Calculated properties

Calculations on Fe$_3$GaSn$_2$ (No. 191) with PBEsol+DMFT at 600 K with a fixed double counting, paramagnetic yield a DMFT gap in the paramagnetic phase of 0.0 eV, a m*/m$_{DFT}$ from DMFT of 4.30, a Sommerfeld coefficient γ per formula unit from DMFT of 179.4 mJ/(mol K²), a largest single-axis instantaneous local moment from dynamical mean-field theory of 2.23 μ_B and a largest long-lived local moment along one axis in paramagnetic DMFT of 1.64 μ_B.

With PBEsol+DMFT at 600 K with a fixed double counting, paramagnetic, we obtain for V$_8$Ga (No. 139) a DMFT gap in the paramagnetic phase of 0.0 eV, a m*/m$_{DFT}$ from DMFT of 1.32, a Sommerfeld coefficient γ per formula unit from DMFT of 37.5 mJ/(mol K²), a largest single-axis instantaneous local moment from dynamical mean-field theory of 1.93 μ_B and a largest long-lived local moment along one axis in paramagnetic DMFT of 0.31 μ_B.

Calculations on ScHf$_4$NbSi$_4$ (No. 83) with r2SCAN+DMFT at 600 K with a fixed double counting, paramagnetic yield a DMFT gap in the paramagnetic phase of 0.0 eV, a m*/m$_{DFT}$ from DMFT of 1.01, a Sommerfeld coefficient γ per formula unit from DMFT of 19.1 mJ/(mol K²), a largest single-axis instantaneous local moment from dynamical mean-field theory of 1.70 μ_B and a largest long-lived local moment along one axis in paramagnetic DMFT of 0.08 μ_B.

With r2SCAN+DMFT at 600 K with a fixed double counting, paramagnetic, we obtain for LaCo$_2$Ge$_2$ (No. 139) a DMFT gap in the paramagnetic phase of 0.0 eV, a largest single-axis instantaneous local moment from dynamical mean-field theory of 1.44 μ_B and a largest long-lived local moment along one axis in paramagnetic DMFT of 0.37 μ_B.

With PBEsol+DMFT at 600 K, paramagnetic, we obtain for Rb$_3$FeO$_3$ (No. 12) (double counting: following, kelvin: 600) a DMFT gap in the paramagnetic phase of 3.2 eV, a largest long-lived local moment along one axis in paramagnetic DMFT of 4.60 μ_B and a largest single-axis instantaneous local moment from dynamical mean-field theory of 4.66 μ_B.

Calculations on Ti$_2$NiSi$_2$ (No. 12) with r2SCAN+DMFT at 600 K with a fixed double counting, paramagnetic yield a DMFT gap in the paramagnetic phase of 0.0 eV, a m*/m$_{DFT}$ from DMFT of 1.17, a largest single-axis instantaneous local moment from dynamical mean-field theory of 1.62 μ_B and a largest long-lived local moment along one axis in paramagnetic DMFT of 0.13 μ_B.

With r2SCAN+DMFT at 400 K with U = 3.4 eV and J = 0.41 eV, paramagnetic, we obtain for GaRuO$_4$ (No. 14) (u: 3.4, j: 0.41, double counting: following, bands: r2scan, kelvin: 400) a DMFT gap in the paramagnetic phase of 0.0 eV, a largest long-lived local moment along one axis in paramagnetic DMFT of 0.54 μ_B and a largest single-axis instantaneous local moment from dynamical mean-field theory of 1.71 μ_B.

With PBEsol+DMFT at 600 K with U = 6.4 eV, J = 0.35 eV and a fixed double counting, paramagnetic, we obtain for CrNiP (No. 62) (u: 6.4, j: 0.35, double counting: fixed, bands: pbesol, kelvin: 600) a DMFT gap in the paramagnetic phase of 0.0 eV, a m*/m$_{DFT}$ from DMFT of 1.63, a Sommerfeld coefficient γ per formula unit from DMFT of 19.9 mJ/(mol K²), a largest long-lived local moment along one axis in paramagnetic DMFT of 0.80 μ_B and a largest single-axis instantaneous local moment from dynamical mean-field theory of 1.98 μ_B.

Calculations on rhombohedral Cr2Se3 (R-3) with PBEsol+DMFT at 600 K with a fixed double counting, paramagnetic yield a DMFT gap in the paramagnetic phase of 0.0 eV, a largest single-axis instantaneous local moment from dynamical mean-field theory of 3.49 μ_B and a long-lived local magnetic moment (DMFT) of 3.26 μ_B.

Calculations on ZrNbGa (P63/mmc) (double counting: fixed, bands: r2scan, kelvin: 600) with r2SCAN+DMFT at 600 K with a fixed double counting, paramagnetic yield a DMFT gap in the paramagnetic phase of 0.0 eV, a m*/m$_{DFT}$ from DMFT of 1.08, a Sommerfeld coefficient γ per formula unit from DMFT of 3.3 mJ/(mol K²), a largest long-lived local moment along one axis in paramagnetic DMFT of 0.08 μ_B and a largest single-axis instantaneous local moment from dynamical mean-field theory of 1.67 μ_B.

With PBEsol+DMFT at 600 K with a fixed double counting, paramagnetic, we obtain for Co$_3$Ru (No. 187) a DMFT gap in the paramagnetic phase of 0.0 eV, a m*/m$_{DFT}$ from DMFT of 1.93, a Sommerfeld coefficient γ per formula unit from DMFT of 49.6 mJ/(mol K²), a DMFT instantaneous local magnetic moment of 1.635 μ_B and a long-lived local magnetic moment (DMFT) of 0.77 μ_B.

With r2SCAN+DMFT at 600 K with a fixed double counting, paramagnetic, we obtain for Hf$_2$TiC$_3$ (No. 71) (double counting: fixed, bands: r2scan, kelvin: 600) a DMFT gap in the paramagnetic phase of 0.0 eV, a m*/m$_{DFT}$ from DMFT of 1.02, a Sommerfeld coefficient γ per formula unit from DMFT of 1.8 mJ/(mol K²), a long-lived local magnetic moment (DMFT) of 0.01 μ_B and a DMFT instantaneous local magnetic moment of 1.458 μ_B.

With PBEsol+DMFT at 600 K with a fixed double counting, paramagnetic, we obtain for Co4GaGe3 (R3) a DMFT gap in the paramagnetic phase of 0.0 eV, a m*/m$_{DFT}$ from DMFT of 1.56, a Sommerfeld coefficient γ per formula unit from DMFT of 30.9 mJ/(mol K²), a DMFT instantaneous local magnetic moment of 1.387 μ_B and a long-lived local magnetic moment (DMFT) of 0.28 μ_B.

Calculations on τ-Hf$_2$Co$_{21}$B$_6$ with PBEsol+DMFT at 600 K with a fixed double counting, paramagnetic yield a DMFT gap in the paramagnetic phase of 0.0 eV, a m*/m$_{DFT}$ from DMFT of 1.82, a Sommerfeld coefficient γ per formula unit from DMFT of 256.9 mJ/(mol K²), a largest single-axis instantaneous local moment from dynamical mean-field theory of 1.67 μ_B and a largest long-lived local moment along one axis in paramagnetic DMFT of 0.85 μ_B.

Calculations on V$_3$Zn$_2$N (No. 213) (double counting: fixed, bands: pbesol, kelvin: 600) with PBEsol+DMFT at 600 K with a fixed double counting, paramagnetic yield a DMFT gap in the paramagnetic phase of 0.0 eV, a m*/m$_{DFT}$ from DMFT of 1.27, a Sommerfeld coefficient γ per formula unit from DMFT of 5.7 mJ/(mol K²), a largest long-lived local moment along one axis in paramagnetic DMFT of 0.13 μ_B and a largest single-axis instantaneous local moment from dynamical mean-field theory of 1.85 μ_B.

Calculations on Y$_3$Ni$_3$Ga$_8$ (No. 8) with r2SCAN+DMFT at 600 K with a fixed double counting, paramagnetic yield a DMFT gap in the paramagnetic phase of 0.0 eV, a m*/m$_{DFT}$ from DMFT of 1.10, a Sommerfeld coefficient γ per formula unit from DMFT of 15.6 mJ/(mol K²), a largest single-axis instantaneous local moment from dynamical mean-field theory of 1.00 μ_B and a largest long-lived local moment along one axis in paramagnetic DMFT of 0.00 μ_B.